Crystal & Space group & System & Method & Remark & Result \\
\hline
hcp ruthenium (10$\bar{1}$1) surface beneath a thin melt-quenched layer of SiO$_{2}$ & - & coverage 40 atoms/nm², average of 2 configurations, top two substrate layers 0.34 Å apart as cut, 105 Å² surface cell & r2SCAN meta-GGA & a learned potential made the layer & mean Ru–O bond distance across the interface between added atoms and substrate 2.16 Å; mean Ru–Si bond distance across the interface between added atoms and substrate 2.62 Å \\
amorphous InGaZnO4 of low density (4.75 g/cm³) & - & O atom (bonded to 1 In and 2 Ga; 2.49 Å from the defect) at interstitial H (charge -1; as H on metal; nearest metals Zn at 1.6 Å, In at 2.1 Å, Zn at 2.1 Å, Ga at 3.0 Å and In at 3.2 Å) & LAK on r2SCAN geometries & such values missed their lab check; a learned potential made the glass; usually not the lowest form at this charge & ¹⁷O C_Q 4.47 MHz \\
gas-phase dissociative electron attachment e⁻ + HfCp(NMe2)2 → HfCp(NMe2) + NMe2⁻ & - & - & B2GP-PLYP-D3(BJ)//ωB97X-D3(BJ) & not checked against measurements & thermodynamic threshold (T = 0 K) 3.62 eV \\
CH$_{2}$CNCH$_{2}$ adspecies on the Si termination of CoSi$_{2}$(111) & - & - & RPBE//rev-vdW-DF2 & the same calculation in rev-vdW-DF2 missed its lab check & ΔE$_{f}$ (vs. CH$_{4}$(g), NH$_{3}$(g), H$_{2}$(g)) 5.48 eV \\
SiHNH⁻ + H fragmentation pathway of electron attachment to an isolated SiH$_{2}$=NH molecule & - & parent molecule: silanimine & B2GP-PLYP-D3(BJ)//ωB97X-D3(BJ) & not checked against measurements & thermodynamic threshold (T = 0 K) 1.75 eV \\
adsorbed SiCl$_{3}$ on Mo(110) & - & - & rev-vdW-DF2 & this method missed its lab check; some starts fell apart, so it may be short-lived & ΔE$_{f}$ (vs. HCl(g), SiH$_{4}$(g), H$_{2}$(g)) -4.47 eV \\
gas-phase EI fragmentation IrCl3Br + e⁻ → [IrCl3]⁺ + Br + 2e⁻ & - & - & ωB97M-V//ωB97X-D3(BJ) & not checked against measurements; includes a large, rough spin-orbit shift; a ground state's spin is unsure & thermodynamic threshold (T = 0 K) 11.11 eV \\
isolated neutral Ti–Se atom pair & - & Ti → Se (at rest), vs. E$_{lab}$, classical scattering on the repulsive part of V(r), lowest state found & scalar-relativistic r2SCAN & not checked against measurements & nuclear stopping cross-section S$_{n}$(E) at E = 161 eV 294 eV Å²; nuclear stopping cross-section S$_{n}$(E) at E = 482 eV 535 eV Å²; nuclear stopping cross-section S$_{n}$(E) at E = 1606 eV 887 eV Å²; nuclear stopping cross-section S$_{n}$(E) at E = 4818 eV 1330 eV Å² \\
amorphous Al2O3 with 7.2 OH per nm² & - & tetrakis(dimethylamido)hafnium adsorbed on a full inhibitor layer of ethanol (bound by EtOH + OH* → C2H5O* + H2O; 5.4 per nm²), less one molecule per cell,, 1.11 nm² cell, gas at 10 Pa & transition-state theory on HSE06-D3(BJ)//r2SCAN+rVV10 & not checked against measurements; one patch of a glass that a learned potential made; the slab has a lower form; with estimated vibrations & common logarithm of the fraction of sites occupied by the intact molecule at equilibrium at 250 °C, disregarding reactions -7.0 \\
isolated slab with 6 metal-atom layers built from bulk ferroelectric Pca21 HfO$_{2}$ in the (100) orientation & - & polar axis along c, 3 H$_{2}$O adsorbed on each surface per 25 Å² cell & one-shot HSE06 on r2SCAN+rVV10 orbitals and geometries & not checked against measurements; some molecules are loosely bound and turn easily; sensitive to the arrangement of H; the k-mesh can miss a band edge & electron affinity (EA) from the bulk conduction band minimum, higher-vacuum-level face 0.95 eV; E$_{ea}$ relative to the bulk conduction-band edge (face with the lower vacuum energy) 0.91 eV \\
amorphous In-Ga-Zn oxide (In:Ga:Zn = 2:1:2) & - & In atom (bonded to 6 O; to 5 O without the defect; 2.93 Å from the defect) at an O vacancy (charge +2; the missing O was bonded to 2 In and 2 Zn; nearest metals Zn at 1.8 Å, In at 2.3 Å, Zn at 2.9 Å, In at 2.9 Å and Zn at 3.2 Å) & r2SCAN meta-GGA & such values missed their lab check, which had only other elements; a learned potential made the glass & ¹¹⁵In quadrupole coupling C_Q (eQV_zz/h) 231 MHz; quadrupole asymmetry parameter η 0.22 \\
Cu & Fm-3m & cleavage on the (310) plane, cut between atomic planes 0.56 Å apart & r2SCAN meta-GGA & - & decohesion energy without relaxation at a separation of 1.4 Å beyond the equilibrium interplanar spacing 2.556 J/m2; decohesion energy without relaxation at a separation of 1.9 Å beyond the equilibrium interplanar spacing 3.141 J/m2; decohesion energy without relaxation at a separation of 2.6 Å beyond the equilibrium interplanar spacing 3.584 J/m2; decohesion energy without relaxation at a separation of 3.6 Å beyond the equilibrium interplanar spacing 3.824 J/m2; decohesion energy for complete rigid separation 3.909 J/m2 \\